Formula	Case	Functional	Remark	Shortest bond length Ru-Ru [Å]	Longest bond length Ru-Ru [Å]	Bond length Ru-F (to the adsorbate) [Å]
clean Ru(0001) surface	surface Ru atom (bonded to 9 Ru, and to F of the adsorbate; level with the adsorbate-free surface's top heavy atom) beside intact adsorbed SiMe3F, coverage = 0.99/nm2	r2SCAN+rVV10	at best metastable, as a reacted form is lower	2.59	2.72	2.36